Computed values

DFT-PBE run on chalcopyrite MgSiN2, +2.25% biaxial strain in the (001) plane finished: strain energy per atom = 5.391 meV atom⁻¹, direction-averaged in-plane stress σip (positive for tension) = 3.548 GPa
rev-vdW-DF2 run on ordered MoTe1.75S0.25 (space group Cm), +1.5% biaxial strain in the (001) plane finished: strain energy per atom = 2.764 meV atom⁻¹, direction-averaged in-plane stress σip (positive for tension) = 1.246 GPa
DFT-PBEsol run on ordered In0.125Ga0.5Al0.375Sb (space group R3m), +2.4% biaxial strain in the (10-10) plane, other dimensions held finished: strain energy per atom = 11.84 meV atom⁻¹, direction-averaged in-plane stress σip (positive for tension) = 2.597 GPa
MACE-MPA-0 (machine-learned potential) run on TiW (space group Cmmm), -3% biaxial strain in the (001) plane, other dimensions held finished: strain energy per atom = 46.54 meV atom⁻¹, direction-averaged in-plane stress σip (positive for tension) = -17.10 GPa
PBEsol+D3(BJ) run on GeSiCSn (space group Pmn21), +1% uniaxial strain along [001] finished: strain energy per atom = 0.631 meV atom⁻¹, longitudinal stress in uniaxial tension (+) or compression (−) = 1.131 GPa
CHGNet 0.3.0 (machine-learned potential) run on SnMoS4, 2D sheet, +1% biaxial strain in its plane finished: strain energy per atom = 1.320 meV atom⁻¹, mean in-plane 2D stress (positive = tensile) = 0.697 N/m
SevenNet-l3i5 (machine-learned potential) run on AlCu (space group P-6m2), +0.8% biaxial strain in the (0001) plane finished: strain energy per atom = 0.811 meV atom⁻¹, direction-averaged in-plane stress σip (positive for tension) = 1.174 GPa
DFT-PBE run on ordered In0.5Ga1.5O3 (space group Cm), +2.4% uniaxial strain along [001], other dimensions held finished: strain energy per atom = 5.234 meV atom⁻¹, longitudinal stress in uniaxial tension (+) or compression (−) = 6.164 GPa
SevenNet-0 (machine-learned potential) run on Ba2TiVS6 (space group P-3m1), +1% biaxial strain in the (0001) plane finished: strain energy per atom = 1.124 meV atom⁻¹, direction-averaged in-plane stress σip (positive for tension) = 0.757 GPa
GFN1-xTB (tight binding) run on 3R-MoSe2, -0.5% biaxial strain in the (0001) plane (remark: doubtful: it relaxed to a cell whose proportions differ from the given one's by over 8%) finished: strain energy per atom = 0.473 meV atom⁻¹, direction-averaged in-plane stress σip (positive for tension) = -0.773 GPa
SevenNet-0+D3(BJ) (machine-learned potential) run on Sb2STe2 (space group R3m), +0.75% biaxial strain in the (0001) plane finished: strain energy per atom = 0.421 meV atom⁻¹, direction-averaged in-plane stress σip (positive for tension) = 0.299 GPa
PET-OMAD-S (machine-learned potential) run on oP10-FeB4, +3% biaxial strain in the (010) plane finished: strain energy per atom = 18.55 meV atom⁻¹, direction-averaged in-plane stress σip (positive for tension) = 13.51 GPa